Task: estimate the rev-vdW-DF2 result for Ge in place of one Al atom 2.9 Å below the Al-terminated NiAl(100) surface (remark: this method missed its lab check on pure metals; the clean slab may be magnetic).
Answer: energy to replace one aluminum atom with germanium using the elemental solids as reservoirs 1.15 eV

Q: What does rev-vdW-DF2 give for Ge in place of one Ni atom 3.4 Å below the ferromagnetic Ni(100) surface (remark: this method missed its lab check on pure metals)?
A: The ΔE for host + Ge(s) → host with Ge replacing one Ni + Ni(s, ferromagnetic) is -0.87 eV and the ΔE_seg (this site minus the equivalent site at 5.2 Å depth) is 0.02 eV.

Q: What does rev-vdW-DF2 give for a substitutional S atom in the top layer of Cu(111) (remark: this method missed its lab check on pure metals)?
A: The substitutional formation energy E_f (μ_S from gaseous H2S minus H2, μ_Cu from bulk solid Cu) is -0.74 eV and the ΔE_seg (this site minus the equivalent site at 4.1 Å depth) is -1.27 eV.

Task: estimate the rev-vdW-DF2 result for Mo in place of one Ru atom 0.3 Å below the Ru(10-11) surface (remark: this method missed its lab check on pure metals).
Answer: energy to replace one ruthenium atom with molybdenum using the elemental solids as reservoirs -0.13 eV and ΔE_seg (this site minus the equivalent site at 4.4 Å depth) 0.16 eV

Q: What does rev-vdW-DF2 give for a single B_Ru defect in the first atomic layer of Al/Ru-terminated RuAl(110) (B moves off-site on relaxation) (remark: this method missed its lab check on pure metals)?
A: The energy change on replacing one ruthenium atom with boron drawn from gaseous BH3 less 3/2 H2, the removed atom going to solid ruthenium is -0.37 eV and the ΔE_seg (this site minus the equivalent site at 4.2 Å depth) is -1.47 eV.

Q: What does rev-vdW-DF2 give for W substituting for one Si atom at a depth of 3.0 Å in Co/Si-terminated CoSi(100) (remark: this method missed its lab check on pure metals; the clean slab may be magnetic)?
A: The energy to replace one silicon atom with tungsten using the elemental solids as reservoirs is 2.04 eV.

Task: estimate the BEEF-vdW on rescaled rev-vdW-DF2 geometries result for H_Ni in NiSi(111) (Ni/Si-terminated, site depth 4.0 Å) (axes b < a < c, H sits at the side of the vacancy, whose formation is included) (remark: the same calculation in rev-vdW-DF2 missed its lab check on pure metals).
Answer: substitution energy (H taken from gaseous ½ H2, Ni returned to ferromagnetic solid Ni) 2.61 eV

Task: estimate the r²SCAN+rVV10 on rescaled rev-vdW-DF2 geometries result for Nb(110) with one Nb atom 4.6 Å below the surface replaced by Pt (remark: the same calculation in rev-vdW-DF2 missed its lab check on pure metals).
Answer: energy to replace one niobium atom with platinum using the elemental solids as reservoirs -2.11 eV